| crystal | symmetry | case | functional | result |
|---|---|---|---|---|
| BiO2Rb | C2/c, monoclinic | - | a learned potential, on slabs that it relaxed and DFT didn't | area-weighted surface energy of the Wulff shape (MLIP-relaxed slabs, no DFT relaxation) 0.35 J/m2; surface area share of the dominant form in the equilibrium morphology (slabs relaxed by ML potential, not DFT) 35 %; equilibrium morphology flatness from MLFF-optimised slabs without DFT re-optimisation 1.33; Wulff shape elongation (MLIP-relaxed slabs, no DFT relaxation) 1.38; sphericity of the equilibrium crystal shape from slabs relaxed with a machine-learning potential rather than DFT 0.882 |
| CaNiO7P2 | P-1, triclinic | - | a learned potential, on slabs that it relaxed and DFT didn't | area-weighted surface energy of the Wulff shape (MLIP-relaxed slabs, no DFT relaxation) 0.65 J/m2; surface area share of the dominant form in the equilibrium morphology (slabs relaxed by ML potential, not DFT) 27 %; equilibrium morphology flatness from MLFF-optimised slabs without DFT re-optimisation 1.39; Wulff shape elongation (MLIP-relaxed slabs, no DFT relaxation) 1.09; sphericity of the equilibrium crystal shape from slabs relaxed with a machine-learning potential rather than DFT 0.86 |
| Hf3O8Sn | P2, monoclinic | - | a learned potential, on slabs that it relaxed and DFT didn't | area-weighted surface energy of the Wulff shape (MLIP-relaxed slabs, no DFT relaxation) 1.74 J/m2; surface area share of the dominant form in the equilibrium morphology (slabs relaxed by ML potential, not DFT) 30 %; equilibrium morphology flatness from MLFF-optimised slabs without DFT re-optimisation 1.1; Wulff shape elongation (MLIP-relaxed slabs, no DFT relaxation) 1.03; sphericity of the equilibrium crystal shape from slabs relaxed with a machine-learning potential rather than DFT 0.94 |
| stannite-type CdCu2GeTe4 | - | - | a learned potential, on slabs that it relaxed and DFT didn't | area-weighted surface energy of the Wulff shape (MLIP-relaxed slabs, no DFT relaxation) 0.50 J/m2; surface area share of the dominant form in the equilibrium morphology (slabs relaxed by ML potential, not DFT) 37 %; equilibrium morphology flatness from MLFF-optimised slabs without DFT re-optimisation 1.291; Wulff shape elongation (MLIP-relaxed slabs, no DFT relaxation) 1; sphericity of the equilibrium crystal shape from slabs relaxed with a machine-learning potential rather than DFT 0.95 |
| Ba2Ge4Ni5 | C2/m, monoclinic | - | a learned potential, on slabs that it relaxed and DFT didn't | area-weighted surface energy of the Wulff shape (MLIP-relaxed slabs, no DFT relaxation) 0.98 J/m2; surface area share of the dominant form in the equilibrium morphology (slabs relaxed by ML potential, not DFT) 40 %; equilibrium morphology flatness from MLFF-optimised slabs without DFT re-optimisation 1.67; Wulff shape elongation (MLIP-relaxed slabs, no DFT relaxation) 1.05; sphericity of the equilibrium crystal shape from slabs relaxed with a machine-learning potential rather than DFT 0.88 |
| Al3Hf5 | P63/mcm, hexagonal | - | a learned potential, on slabs that it relaxed and DFT didn't | area-weighted surface energy of the Wulff shape (MLIP-relaxed slabs, no DFT relaxation) 2.11 J/m2; surface area share of the dominant form in the equilibrium morphology (slabs relaxed by ML potential, not DFT) 35 %; equilibrium morphology flatness from MLFF-optimised slabs without DFT re-optimisation 1.078; Wulff shape elongation (MLIP-relaxed slabs, no DFT relaxation) 1; sphericity of the equilibrium crystal shape from slabs relaxed with a machine-learning potential rather than DFT 0.98 |
| Sc4V2O9 | P-3c1 | - | a learned potential, on slabs that it relaxed and DFT didn't | area-weighted surface energy of the Wulff shape (MLIP-relaxed slabs, no DFT relaxation) 1.62 J/m2; surface area share of the dominant form in the equilibrium morphology (slabs relaxed by ML potential, not DFT) 54 %; equilibrium morphology flatness from MLFF-optimised slabs without DFT re-optimisation 1; Wulff shape elongation (MLIP-relaxed slabs, no DFT relaxation) 1; sphericity of the equilibrium crystal shape from slabs relaxed with a machine-learning potential rather than DFT 0.93 |
| La9Ni5O19 | Imma | - | a learned potential, on slabs that it relaxed and DFT didn't | area-weighted surface energy of the Wulff shape (MLIP-relaxed slabs, no DFT relaxation) 1.409 J/m2; surface area share of the dominant form in the equilibrium morphology (slabs relaxed by ML potential, not DFT) 27 %; equilibrium morphology flatness from MLFF-optimised slabs without DFT re-optimisation 1.05; Wulff shape elongation (MLIP-relaxed slabs, no DFT relaxation) 1.03; sphericity of the equilibrium crystal shape from slabs relaxed with a machine-learning potential rather than DFT 0.96 |
| CaMn(CO3)2 | R-3 | face: (1 0 0) | a learned potential, on slabs that it relaxed and DFT didn't | area-weighted surface energy of the Wulff shape (MLIP-relaxed slabs, no DFT relaxation) 0.64 J/m2; surface area share of the dominant form in the equilibrium morphology (slabs relaxed by ML potential, not DFT) 78 %; equilibrium morphology flatness from MLFF-optimised slabs without DFT re-optimisation 1.31; Wulff shape elongation (MLIP-relaxed slabs, no DFT relaxation) 1; sphericity of the equilibrium crystal shape from slabs relaxed with a machine-learning potential rather than DFT 0.86; {100} contribution to the surface area of the equilibrium crystal shape (ECS), from slabs optimized with an ML potential rather than DFT 0.00 % |
| AgAu3In4Te8 | P1 | - | a learned potential, on slabs that it relaxed and DFT didn't | area-weighted surface energy of the Wulff shape (MLIP-relaxed slabs, no DFT relaxation) 0.36 J/m2; surface area share of the dominant form in the equilibrium morphology (slabs relaxed by ML potential, not DFT) 18 %; equilibrium morphology flatness from MLFF-optimised slabs without DFT re-optimisation 1.01; Wulff shape elongation (MLIP-relaxed slabs, no DFT relaxation) 1.33; sphericity of the equilibrium crystal shape from slabs relaxed with a machine-learning potential rather than DFT 0.909 |
| orthorhombic calcium zirconate | - | - | a learned potential, on slabs that it relaxed and DFT didn't | area-weighted surface energy of the Wulff shape (MLIP-relaxed slabs, no DFT relaxation) 1.53 J/m2; surface area share of the dominant form in the equilibrium morphology (slabs relaxed by ML potential, not DFT) 43 %; equilibrium morphology flatness from MLFF-optimised slabs without DFT re-optimisation 1.01; Wulff shape elongation (MLIP-relaxed slabs, no DFT relaxation) 1.04; sphericity of the equilibrium crystal shape from slabs relaxed with a machine-learning potential rather than DFT 0.94 |
| Ca4CoO6 | R-3c, rhombohedral | - | a learned potential, on slabs that it relaxed and DFT didn't | area-weighted surface energy of the Wulff shape (MLIP-relaxed slabs, no DFT relaxation) 1.27 J/m2; surface area share of the dominant form in the equilibrium morphology (slabs relaxed by ML potential, not DFT) 41 %; equilibrium morphology flatness from MLFF-optimised slabs without DFT re-optimisation 1; Wulff shape elongation (MLIP-relaxed slabs, no DFT relaxation) 1.267; sphericity of the equilibrium crystal shape from slabs relaxed with a machine-learning potential rather than DFT 0.94 |
| ullmannite-type PdSbS | P213 | - | a learned potential, on slabs that it relaxed and DFT didn't | area-weighted surface energy of the Wulff shape (MLIP-relaxed slabs, no DFT relaxation) 0.763 J/m2; surface area share of the dominant form in the equilibrium morphology (slabs relaxed by ML potential, not DFT) 90 %; equilibrium morphology flatness from MLFF-optimised slabs without DFT re-optimisation 1; Wulff shape elongation (MLIP-relaxed slabs, no DFT relaxation) 1; sphericity of the equilibrium crystal shape from slabs relaxed with a machine-learning potential rather than DFT 0.85 |
| FeB-type zirconium monogermanide | - | - | a learned potential, on slabs that it relaxed and DFT didn't | area-weighted surface energy of the Wulff shape (MLIP-relaxed slabs, no DFT relaxation) 1.64 J/m2; surface area share of the dominant form in the equilibrium morphology (slabs relaxed by ML potential, not DFT) 40 %; equilibrium morphology flatness from MLFF-optimised slabs without DFT re-optimisation 1.007; Wulff shape elongation (MLIP-relaxed slabs, no DFT relaxation) 1.12; sphericity of the equilibrium crystal shape from slabs relaxed with a machine-learning potential rather than DFT 0.91 |
| GeSi2O6 | C2/c | face: (1 1 0) | a learned potential, on slabs that it relaxed and DFT didn't | area-weighted surface energy of the Wulff shape (MLIP-relaxed slabs, no DFT relaxation) 1.21 J/m2; surface area share of the dominant form in the equilibrium morphology (slabs relaxed by ML potential, not DFT) 59 %; equilibrium morphology flatness from MLFF-optimised slabs without DFT re-optimisation 1.011; Wulff shape elongation (MLIP-relaxed slabs, no DFT relaxation) 1.01; sphericity of the equilibrium crystal shape from slabs relaxed with a machine-learning potential rather than DFT 0.84; {110} contribution to the surface area of the equilibrium crystal shape (ECS), from slabs optimized with an ML potential rather than DFT 59 % |
| magnesium tetraboride | Pnma, orthorhombic | - | a learned potential, on slabs that it relaxed and DFT didn't | area-weighted surface energy of the Wulff shape (MLIP-relaxed slabs, no DFT relaxation) 2.34 J/m2; surface area share of the dominant form in the equilibrium morphology (slabs relaxed by ML potential, not DFT) 25 %; equilibrium morphology flatness from MLFF-optimised slabs without DFT re-optimisation 1.19; Wulff shape elongation (MLIP-relaxed slabs, no DFT relaxation) 1.07; sphericity of the equilibrium crystal shape from slabs relaxed with a machine-learning potential rather than DFT 0.96 |